{"formula": "IrRhO4", "sg": "Cmmm, #65", "xc": "PBE", "density of electronic states g(E) within roughly 0.2 eV on either side of the Fermi level [states/eV per atom]": 0.547}
{"formula": "MoCrSi2", "sg": "P21", "case": "(001) surface, 14.1 Å film", "xc": "RPBE", "remark": "doubtful", "density of electronic states g(E) within roughly 0.2 eV on either side of the Fermi level [states/eV per atom]": 0.833}